With optB88-vdW//r2SCAN+rVV10, we obtain for the reaction N-H* + HfCp(NMe2)3 → N-Hf(C5H5)(NMe2)2* + HNMe2 (HfCp(NMe2)3 = (cyclopentadienyl)tris(dimethylamido)hafnium) at a full inhibitor layer of benzenethiol (bound by PhSH + NH2* → C6H5S* + NH3; 3.4 per nm²) on amorphous Si3N4 with 4.3 NH2 and 4.3 NH per nm² (1.16 nm² cell) (remark: not checked against measurements; from a constrained structure, not a true saddle; its edge-sharing tetrahedra may be unusually reactive; one patch of a glass that a learned potential made; the slab has a lower form) an apparent barrier (transition state vs. separated reactants) of 6.37 eV, a transition-state energy relative to the adsorbed state of 7.36 eV and a ΔE_TS, inhibited minus uninhibited surface, each at its best site of 6.98 eV.

Calculations on the reaction O-H* + Ru(PhEt)(Et-chd) → O-Ru(PhEt)(Et-chd·H)* (Ru(PhEt)(Et-chd) = (1-ethyl-1,4-cyclohexadiene)(ethylbenzene)ruthenium) at a full inhibitor layer of butylphosphonic acid (bound by BuPO3H2 + OH* → PC4H10O3* + H2O; 3.4 per nm²) on amorphous SiO2 with 4.1×10¹⁴ OH/cm² (1.45 nm² cell) with rev-vdW-DF2//r2SCAN+rVV10 (remark: not checked against measurements; a structure isn't fully relaxed; from a constrained structure, not a true saddle; one patch of a glass that a learned potential made; the slab has a lower form) yield an apparent barrier (transition state vs. separated reactants) of 5.91 eV, a transition-state energy relative to the adsorbed state of 6.78 eV and a ΔE_TS, inhibited minus uninhibited surface, each at its best site of 6.55 eV.